Computed values

| formula | symmetry | functional | remark | ΔE_f [eV atom⁻¹] |
|---|---|---|---|---|
| Sn2PbSi5 | Cmm2, #35 | DFT (r2SCAN) | - | 0.2 |
| LaRuAs2 | R-3m, #166 | TM | - | -0.9 |
| Ta2NbSi2 | P4/mbm, #127 | rMS-RPBEl | - | -0.6 |
| magnesium gallium selenide (MgGa2Se4) | I-42m, #121 | PET-MAD-S 1.6 (machine-learned potential) | - | -0.9 |
| Ru2Si | P-62m, #189 | rMS-RPBEl | - | -0.3 |
| Rh2CdLi3 | Cmmm, #65 | r²SCAN+D3(BJ) | - | -0.2 |
| Hf2CuAl | Amm2 | DFT (PBEsol) | - | -0.2 |
| CsPb2F5 | I4/mmm, #139 | PET-MAD-S 1.6 (machine-learned potential) | - | -2.7 |
| Cu2Ga2Se3S | C2, #5 | vdW-DF3-opt2 | doubtful: it includes the strain energy of another functional's geometry | -0.5 |
| Ag3AlGa2O6 | C2/m, #12 | DFT-LDA | doubtful: it includes the strain energy of another functional's geometry | -1.7 |
| BeCd3S4 | P-43m, #215 | DFT (r2SCAN) | - | -0.9 |
| Rh2Sb | Fm-3m, #225 | r²SCAN+D3(BJ)-ATM | - | -0.4 |
| Nb2BAs | P6_3/mmc, #194 | DFT (r2SCAN) | - | -0.8 |
| Li2HfZn2In | I4/mmm, #139 | r²SCAN+SOC | - | -0.2 |
| RbCsAg3AuP2 | Cm | N12 | doubtful: it includes the strain energy of another functional's geometry | -0.2 |
| V6CO2 | P-31m | DFT (r2SCAN) | - | -1.1 |